Simulation summary

## CO2 phase III, at 2 GPa
HSE06+D3 results
mean electron effective mass: 0.71 electron masses

## Ga2Al4P3As3 [Pm, monoclinic], -1.5% biaxial strain in the (001) plane, other dimensions held
PBEsol results
mean electron effective mass: 0.32 electron masses

## BiAlO3 [R3m]
PBEsol results
mean electron effective mass: 0.30 electron masses

## Li2MgCdN2 [R3m, rhombohedral], on the lattice of Li2MgZnN2
PBEsol results
mean electron effective mass: 0.18 electron masses

## Al3NbO7 [Pnma]
LDA results
remark: doubtful
mean electron effective mass: 3.00 electron masses

## NaAgO2 [Pmmm, orthorhombic]
TPSS results
mean electron effective mass: 0.61 electron masses

## PoBiBr [P3m1, trigonal]
MS1 results
mean electron effective mass: 0.13 electron masses

## Cu2HgGa2S5 [Cm]
r2SCAN results
mean electron effective mass: 0.12 electron masses

## CaHfN2O8 [P-3, trigonal]
r2SCAN results
remark: doubtful
mean electron effective mass: 3.37 electron masses

## BeCu2ZrS4 [I-42m, tetragonal]
PBEsol results
mean electron effective mass: 1.04 electron masses

## C12H12S4 [P2_1/c, monoclinic], at 4 GPa
HSE06+D3(BJ) results
mean electron effective mass: 5.52 electron masses

## CdP2 [Pna2_1, orthorhombic]
GLLB-SC results
mean electron effective mass: 0.54 electron masses

## C11H7N [P2_1, monoclinic]
r²SCAN+D3(BJ) results
mean electron effective mass: 2.99 electron masses

## Sc3IrO6 [R-3, rhombohedral], +1% biaxial strain in the (0001) plane
r2SCAN results
remark: doubtful
mean electron effective mass: 2.53 electron masses

## BaCaBiBr [R-3m], -4.5% uniaxial strain along [1-100]
WC results
mean electron effective mass: 0.22 electron masses

## K2NaBi [P63/mmc]
r²SCAN+D4 results
mean electron effective mass: 0.10 electron masses

## Sn4H8N2S2 [C2/c, monoclinic], -2% biaxial strain in the (001) plane
rVV10 results
mean electron effective mass: 0.62 electron masses

## NaLaIn2I6 [R3, rhombohedral], -3% uniaxial strain along [0001]
PBEsol results
remark: doubtful: two programs disagree under PBEsol
mean electron effective mass: 3.44 electron masses

## GeBr2 [P6_3mc, hexagonal]
PBEsol results
mean electron effective mass: 0.35 electron masses

## Na3VTe4 [R3m, rhombohedral]
HSE06 results
mean electron effective mass: 0.69 electron masses

## AuAlBrI3 [P1, triclinic]
rVV10 results
mean electron effective mass: 0.30 electron masses

## tetragonal CHN, at 3 GPa
rev-vdW-DF2 results
mean electron effective mass: 1.22 electron masses

## Cu4Cd2SiGeS8 [Amm2]
MS1 results
mean electron effective mass: 0.18 electron masses

## C4H9NO4Se [Pc, monoclinic], at 1.5 GPa
rVV10 results
remark: doubtful
mean electron effective mass: 1.96 electron masses